DFT results

formula, symmetry, case, functional, remark, result
"Ga0.75Sc0.25N (wurtzite), B content 4.17% of cation sites", -, "stress-free, one quasi-random Ga34Sc12B2N48 cell, uniform polarization reversal through the layered hexagonal structure", r2SCAN+rVV10, -, Ps = ΔP/2 along the c axis 122.0 μC cm⁻²; mean anion travel with respect to the cation sublattice 1.187 Å; effective charge of an anion over its travel -3.01 e
amorphous In2O3, -, "72 In atoms, defect-free, quenched sample 3", r2SCAN with semicore states, "such values missed their lab check, which had only other elements; a learned potential made the glass", overall mean magnitude of the ¹¹⁵In NMR quadrupolar coupling C_Q 214 MHz; magnitude of the ¹¹⁵In quadrupole coupling constant C_Q averaged over the 3 atoms with 4 O nearest neighbors 259 MHz; magnitude of the ¹¹⁵In quadrupole coupling constant C_Q averaged over the 33 atoms with 5 O nearest neighbors 215 MHz; magnitude of the ¹¹⁵In quadrupole coupling constant C_Q averaged over the 36 atoms with 6 O nearest neighbors 209 MHz
pseudomorphic Pt film on Ir(110), -, -, r2SCAN+rVV10, this method missed its lab check on wetting, "wetting energy per atom for monolayer 1 (relative to unstrained bulk metal, negative if wetting is favorable) -0.55 eV; per-atom energy of added monolayer 2 with the unstrained bulk metal as zero -0.12 eV; per-atom energy of added monolayer 3 with the unstrained bulk metal as zero 0.10 eV; excess surface energy of the monolayer-covered substrate over the bare substrate, bulk-metal reference -0.85 J/m²; Eb(1 ML) = (E_slab + N E_atom − EML/slab)/N 6.66 eV; E_buried − E_overlayer per film atom, for the first monolayer under the top substrate layer 0.79 eV"
free-standing puckered SnS ML with Ga at one Sn site, -, -, hybrid DFT (HSE06), -, favoured charge state q for EF in the middle of the gap 1 e; maximum stable charge state 1 e; minimum stable charge state -1 e
Zr4Al3, P6/mmm, Zr-Al divacancy, DFT (r2SCAN), not checked against measurements; a lower path may exist; uses lower magnetic states in which it wasn't relaxed, saddle-point volume minus initial-state volume for a jump along c 4.8 Å^3; attempt frequency ν* along the c axis (Vineyard) 5.9 THz; unstable-mode frequency (magnitude) at the saddle point for diffusion along [001] 2.6 THz
Al(N(CH3)2) adsorbed on Mo(111), -, -, rev-vdW-DF2, -, minimum adsorbate–surface Al–Mo distance 2.65 Å; minimum adsorbate–surface N–Mo distance 2.26 Å; r(Al–N) within the adsorbate 1.94 Å; r(C–N) within the adsorbate 1.48 Å
a free-standing (001) film of 6 cation layers cut from tetragonal (P42/nmc) Hf0.5Zr0.5O2, -, "indexed on a 3.6 × 3.6 × 5.2 Å cell, Hf and Zr in alternate planes, with 1 HCl taken up on each face per 26 Å² cell", HSE06 on r2SCAN+rVV10 geometries, "not checked against measurements; the film left that phase as it relaxed, and what it became depends on the search; sensitive to the arrangement of H", absolute vacuum-level difference between the two surfaces 0.00 eV
amorphous SiO2 with 4.1 OH/nm², -, "reaction [C2H3O2]* + Ru(dmbd)(CO)3 → [C2H3O2]Ru(dmbd)(CO)2* + CO (Ru(dmbd)(CO)3 = tricarbonyl(2,3-dimethylbutadiene)ruthenium) at a full inhibitor layer of acetic acid (bound by AcOH + OH* → C2H3O2* + H2O; 3.4 per nm²), 1.45 nm² cell, gas at 10 Pa", transition-state theory on r2SCAN+rVV10, not checked against measurements; one patch of a glass that a learned potential made; the slab has a lower form; with estimated vibrations, "Arrhenius activation energy for desorption of the gaseous product at 250 °C 0.15 eV; log₁₀ of the Arrhenius prefactor for desorption of the gaseous reaction product, in s⁻¹, at 250 °C 12.6; log10 of the desorption rate constant of the gaseous product in s⁻¹ at 250 °C 11.2"
amorphous Ga2O3 with one added Li atom, -, "charge +1, mean over cells", PBEsol on r2SCAN geometries, not checked against measurements; a learned potential made the glass, energy barrier to migrate 10 Å from the most stable site 1.72 eV
bare MgO (100) substrate, -, "Si atom (in C3H9Si; bonded to 3 C, and to O of the surface) of the adsorbed product of the step SiMe3(NMe2) → SiMe3* + NMe2*, coverage 0.71 per nm²", HSE06 ΔSCF on r2SCAN+rVV10 geometries, "its lab check passed, but had no case like this; the product may have lower forms", "Si 2p3/2 binding energy (referenced to the vacuum level of the adsorbate-free surface, calibrated to one measured line) 105.31 eV"
a-InGaZnO4 (cooling rate 270 K/ps), -, "O atom (bonded to 3 Zn; to 4 Zn without the defect; 2.69 Å from the defect) at interstitial H (charge +1; as a hydroxyl; nearest metals Zn at 2.3 Å, In at 2.6 Å, Ga at 2.6 Å, Zn at 2.7 Å and In at 3.0 Å)", DFT (r2SCAN), such values missed their lab check; a learned potential made the glass, ¹⁷O quadrupolar coupling constant C_Q 6.27 MHz; electric-field-gradient (EFG) asymmetry η 0.47
gaseous As(NMe2), -, name: (dimethylamido)arsenic, PBE0-D3(BJ)//ωB97X-D3(BJ), "the singlet is spin-contaminated, so the true gap may differ much; a ground state's spin is unsure", relative electronic energy of the singlet (triplet = 0) 0.05 eV
gas-phase dissociative electron attachment e⁻ + Pd(PMe3) → Pd⁻ + PMe3, -, -, r2SCAN-D4//ωB97X-D3(BJ), not checked against measurements, thermochemical onset at 0 K 1.70 eV
gas-phase reaction ZrCp(NMe2)3 + H2O → ZrCp(NMe2)2(OH) + HNMe2, -, -, ωB97M(2)//PBE0-D3(BJ), not checked against measurements, "heat of reaction at 298 K (ΔH, negative if exothermic) -59.3 kJ mol⁻¹"
amorphous Al2O3 with 7.2 OH/nm², -, "reaction SiH3Cl → SiH3* + Cl*, 1.11 nm² cell", HSE06-D3(BJ)//r2SCAN+rVV10, "not checked against measurements; a product has no bond to the surface, and might desorb; one patch of a glass that a learned potential made; the slab has a lower form", "reaction energy with the products still adsorbed and the surface annealed, referenced to the separated reactants -1.11 eV"
Ag, #225, "{100}-microfaceted close-packed step (A step) on the (111) surface, unreconstructed, one layer high, from the vicinal (557) surface with terraces 14.1 Å wide", r2SCAN+rVV10 on rescaled PBEsol geometries, such dipoles came out smaller than the few measured ones, step dipole moment per repeat unit (positive when it reduces the work function) 0.100 D